At the SevenNet-0 (machine-learned potential) level, Hf4ZnGaO2 [P-6m2] shows a lowest zone-center optical phonon frequency (negative if imaginary) of 52.70 cm^-1.
At the r2SCAN level, As2 Ga7 P5 [No. 160] (at the lattice parameters of Al₇P₅As₂) shows a lowest zone-center optical phonon frequency (negative if imaginary) of 42.83 cm^-1, a mean high-frequency relative permittivity of 9.998 and a polarization-averaged long-wavelength refractive index of 3.162.
According to r2SCAN, Cu2 Na2 O4 Zr1 [No. 12] has a lowest zone-center optical phonon frequency (negative if imaginary) of 63.89 cm^-1.
According to PET-OMat-S (machine-learned potential), C1 P4 Sn2 [No. 41] has a lowest zone-center optical phonon frequency (negative if imaginary) of 31.62 cm^-1.
At the HSE06 level, Ti₂InC MAX phase shows a lowest zone-center optical phonon frequency (negative if imaginary) of 68.49 cm^-1.
At the r2SCAN+D3(BJ) level, CoAsO4 [C2/m] (+2.4% biaxial strain in the (100) plane, other dimensions held) shows a lowest zone-center optical phonon frequency (negative if imaginary) of 225.1 cm^-1.
At the r2SCAN level, Ga6PSb5 [Pmm2] shows a lowest zone-center optical phonon frequency (negative if imaginary) of 46.81 cm^-1, a directionally averaged lattice thermal conductivity κL at room temperature of 17.74 W/m·K and a Tr(κL)/3 at room temperature with zero isotopic mass variance of 18.06 W/m·K.
At the HSE06 level, Ba1 Bi2 Sr2 [No. 164] (at the lattice parameters of BaSr₂Sb₂) shows a lowest zone-center optical phonon frequency (negative if imaginary) of 51.63 cm^-1.